PBE+D3(BJ) predicts that ordered MoSe1.5Te0.5 (space group P3m1) (+0.75% biaxial strain in the (0001) plane) (remark: doubtful) has a static k value of 16.4.

DFT (PBEsol) predicts that ZnBeSeTe (space group R3m) (remark: doubtful) has a static k value of 10.2.

When unstrained PbI2 (P-3m1) is measured, the static permittivity is 21 (298 K). PBE+D3(BJ) predicts that 2H-plumbous iodide (-2.25% biaxial strain in the (0001) plane, other dimensions held) has a static k value of 15.6.

DFT (PBEsol) gives VGaSr2O6 (space group Fm-3m) a static k value of 58.6.

DFT (PBE) predicts that ZrLi2TeO6 (space group R3) (+1.6% biaxial strain in the (0001) plane) has a static k value of 25.6.

DFT (PBE) gives RbLuS2 (space group R-3m) (on the lattice of CsLuS2) a static k value of 14.5.

DFT (PBEsol) gives calcite-type AlBO3 (space group R-3c) a static k value of 8.5.

In the lab, unstrained PbTiO3 (P4mm) shows a static permittivity of 200 (ceramic, approximate). DFT (PBEsol) predicts that tetragonal perovskite lead(II) titanate (-1.5% biaxial strain in the (110) plane) (remark: doubtful) has a static k value of 92.0.